According to HSE, Zr2Sb2O7 [P42/ncm] has a calculated minimum direct band gap of 2.20 eV and a calculated energy gap including spin-orbit interaction of 2.20 eV. At the r2SCAN+rVV10 level, Be3P4Sb2 [P-1] shows a calculated minimum direct band gap of 0.27 eV. At the HSE level, Sr3As4O12I2 [P-3] shows a calculated minimum direct band gap of 3.90 eV. According to r²SCAN, O6Rh3Sc [Pc] has a calculated minimum direct band gap of 1.14 eV. According to HSE, K3SiTe3 [C2/m] has a calculated minimum direct band gap of 2.88 eV. According to r²SCAN, CaO2Pd [C2/m] has a calculated minimum direct band gap of 1.90 eV. At the r2SCAN+rVV10 level, BiScSe3 [P21/m] shows a calculated minimum direct band gap of 1.39 eV. According to r2SCAN+rVV10, In3S6Sc [Pmm2] has a calculated minimum direct band gap of 1.41 eV. At the HSE level, F4Sn [I4/mmm] shows a calculated minimum direct band gap of 5.85 eV. At the HSE level, Al6O12W [R-3] shows a calculated minimum direct band gap of 4.51 eV, a crystal density of 5.31 g/cm^3 and a formation energy ΔEcp relative to the most competing phases of 40 meV per atom. At the HSE level, AsBaFMg [P4/nmm] shows a calculated minimum direct band gap of 2.20 eV and a calculated energy gap including spin-orbit interaction of 2.10 eV. According to r2SCAN+rVV10, MoSi2O7 [I212121] has a calculated minimum direct band gap of 2.80 eV. According to HSEsol, Li10Se9Sn4Te5Zn [R3] has a calculated minimum direct band gap of 1.04 eV, a crystal density of 4.19 g/cm^3 and a formation energy ΔEcp relative to the most competing phases of 130 meV per atom. At the GGA-PBEsol level, LaMoN3 [C2/c] shows a calculated minimum direct band gap of 2.11 eV. According to HSE06+D3, NbO5Ru [P-1] has a calculated minimum direct band gap of 2.02 eV and a crystal density of 5.82 g/cm^3. According to HSE, AsCrMnO3Sr2 [P4/nmm] has a calculated minimum direct band gap of 1.68 eV.